Simulation summary

Mg2SSe (space group R-3m) by r2SCAN (remark: doubtful: it includes the strain energy of another functional's geometry) → formation energy -1.56 eV/atom
Ge9Sn2C (space group Cm) by LAK (remark: doubtful: it includes the strain energy of another functional's geometry) → formation energy 0.26 eV/atom